1. beta-Ga2O3 (C2/m), Be on Ga's site next to Cl on O's site, charge +2, at a 4-fold site of Ga and a 3-fold site of O, C1 symmetry: r2SCAN (remark: the ground state's spin is unsure) average Be–O bond length over 3 bonds to the defect Be 1.592 Å, chlorine–oxygen bond distance in the defect center 1.686 Å, total magnetic moment (spin contribution) 0 μB